Formula; Symmetry; Theory; E_form [eV/atom]
GaSb4P2As3; Imm2; DFT-LDA; 0.25
Au7Zn; No. 225; DFT (PBEsol); -0.06